r2SCAN meta-GGA gives Y5NiIr4 (P4/mmm) (remark: metallic, and in good metals electrons carry most of the heat) a B/G of 2.88, a speed of longitudinal sound waves of 4.15 km/s, a vt of 2.02 km/s, a mean acoustic wave velocity of 2.27 km/s, a Debye temperature (ΘD) of 250 K and a minimal lattice thermal conductivity (k_min) of 0.62 W/(m·K).